Computed values

Compound, Method, Remark, Density of the insulating layer [g/cm³], ε∞ of the gate dielectric
4H-SiC/a-Ta0.6Nd0.4O2.1 interface, r2SCAN meta-GGA, a learned potential made the glass, 7.28, 3.99
amorphous P2Ti2O9 on 4H-SiC, r2SCAN meta-GGA, a learned potential made the glass, 2.40, 2.94
gallium nitride/a-Y2O3 interface, r2SCAN meta-GGA, a learned potential made the glass, 5.00, 3.81
4H-SiC/a-Si0.6Al0.4N1.2 interface, r2SCAN meta-GGA, a learned potential made the glass, 2.76, 3.92
4H-SiC/a-ZrO1.22N0.52 interface, r2SCAN meta-GGA, a learned potential made the glass, 5.44, 5.66
4H-SiC/a-Al0.8Hf0.2O1.6 interface, r2SCAN meta-GGA, a learned potential made the glass, 4.43, 2.96
4H-SiC/a-Al2Ti2O7 interface, r2SCAN meta-GGA, a learned potential made the glass, 3.14, 3.65
gallium nitride/a-Si0.6Al0.4O1.8 interface, r2SCAN meta-GGA, a learned potential made the glass, 2.33, 2.23